formula  symmetry  system  method  result
MgNi2In  P4/mmm  neutral Mg-on-Ni antisite, 32-atom cell  r2SCAN  density of states within about 0.4 eV of the Fermi level 0.503 states/eV per atom
NbPd$_{3}$  P6$_{3}$/mmc  -  LDA (VWN)  density of states within about 0.4 eV of the Fermi level 0.559 states/eV per atom
Heusler Co$_{2}$FeSi  -  substitutional Rh on the Co site, 1 out of 16  PBEsol  density of states within about 0.4 eV of the Fermi level 1.081 states/eV per atom; spin polarisation near the Fermi level -66.16 %; net spin moment of the cell 41.69 μB; largest spin moment on one atom 2.726 μB
TmFe4Si2  P42/mnm  -  HSEsol  density of states within about 0.4 eV of the Fermi level 0.388 states/eV per atom; spin polarisation near the Fermi level -19.52 %; largest spin moment on one atom 2.733 μB